formula; symmetry; case; theory; remark; E_surf [J m-2]
(110)-oriented MgAlNOF6 surface; Ima2, #46; -; r²SCAN+rVV10; may be polar; 1.2
(112)-oriented CaGdTiNbO7 surface; Imma, #74; -; r2SCAN meta-GGA; -; 1.4
(30-1)-oriented Ta3O6N surface; Cm, #8; -; r2SCAN meta-GGA; may be polar; 1.3
(110)-oriented Ag2ZnTiSe4 surface; I-42m, #121; -; r2SCAN meta-GGA; -; 0.4
(210)-oriented Fe9Sn surface; P4/m, #83; -; r2SCAN meta-GGA; -; 2.0
Ga2Si2O7; P21/c; (100) surface; r2SCAN meta-GGA; -; 0.8
(001)-oriented KCo2Ge2 surface; I4/mmm, #139; -; r2SCAN meta-GGA; -; 0.4
(12-32)-oriented CsTaF6 surface; R-3, #148; -; r²SCAN+rVV10; -; 0.2